Ra2Ba2O(O2)3 in Cmmm by r2SCAN+rVV10 => magnetic moment per atom 0.00 μB/atom
Li17Zn15N16 in I-43m by DFT-r2SCAN => magnetic moment per atom 0.00 μB/atom
tetragonal Ru4AlSi3 in P4/mmm by DFT-r2SCAN => magnetic moment per atom 0.00 μB/atom
Ca2AsI in R-3m by r2SCAN+rVV10 => magnetic moment per atom 0.00 μB/atom
monoclinic RbKLi2Mn4As4 in Cm by DFT-r2SCAN => magnetic moment per atom 0.00 μB/atom
orthorhombic Ni3Ge2 in Pmma by DFT-PBEsol => magnetic moment per atom 0.00 μB/atom
K3AlTe3 in P21/c by r2SCAN+rVV10 => magnetic moment per atom 0.00 μB/atom
hexagonal Al3SbAs2 in P63mc by r2SCAN+rVV10 => magnetic moment per atom 0.00 μB/atom
TlCoO2(OH)2 in Cm by r2SCAN+rVV10 => magnetic moment per atom 0.00 μB/atom
triclinic Mg13ZnGe14Sb27P in P1 by HSEsol => magnetic moment per atom 0.00 μB/atom
monoclinic La7Ni17 in C2 by DFT-r2SCAN => magnetic moment per atom 0.00 μB/atom
tetragonal Li2CdGeSe4 in I-42m by r2SCAN+rVV10 => magnetic moment per atom 0.00 μB/atom